{"compound": "gold impurity at the CSL Σ5 (210)[001] symmetric tilt boundary in fcc copper", "system": "0.86 nm² per solute atom", "method": "r²SCAN", "remark": "not checked against measurements", "surface binding energy of the solute relative to a substitutional site in bulk Cu, negative for binding, for the site inherited from the cleaved boundary [eV]": -0.64}